Calculated properties

According to r²SCAN+D3(BJ), TiMo2S5Se (P3m1) has a lowest optical phonon at the zone centre (negative if imaginary) of 25.43 cm⁻¹.

According to MACE-MPA-0 (machine-learned potential), ordered PtSi1.5Ge0.5 (No. 6) has an elastic Debye temperature of 319.8 K.

At the AM05 level, InCd2LiTe4 (No. 121) shows a mean electron effective mass of 0.12 electron masses.

According to HSE06, β-Sn (No. 141) (-3.6% uniaxial strain along [100], other dimensions held) (remark: doubtful) has an energy relative to the unstrained cell of 10.01 meV/atom.

At the PBEsol level, ordered Mg0.25Cd0.25Zn0.5S (No. 111) shows a long-wavelength refractive index (mean over directions) of 2.369.

At the mTASK level, NiPdCaP2 (No. 119) (+1.2% uniaxial strain along [001]) shows a density of states within about 0.2 eV of the Fermi level of 0.402 states/eV per atom.

According to r2SCAN, MgCs2I2Cl2 (No. 139) has a volume of 37.4 Å³ per atom.

According to PET-OMAD-S (machine-learned potential), stishovite (SiO2) has a bulk modulus of 281 GPa. As measured, it has a bulk modulus of 316 GPa (stishovite, adiabatic).